Computed values

trirutile-type Bi2MgO6, Ag replacing Bi, 1 in every 8 substituted
functional: mBEEF
remark: doubtful: it includes the strain energy of another functional's geometry
substitutional energy: 5.06 eV

Co2Sc5Te (Fmmm, orthorhombic), Bi replacing Sc (4-fold site), 1 in every 20 substituted
functional: vdW-DF3-opt2
remark: doubtful: it includes the strain energy of another functional's geometry
substitutional energy: -0.18 eV

quadruple perovskite Cu3Mn4CeO12, Li replacing Cu, 1 in every 6 substituted
functional: PBEsol
substitutional energy: -2.77 eV

PdTa (P4/nmm, tetragonal), As replacing Ta, 1 in every 16 substituted
functional: MS-PBEl
remark: doubtful: it includes the strain energy of another functional's geometry
substitutional energy: 0.37 eV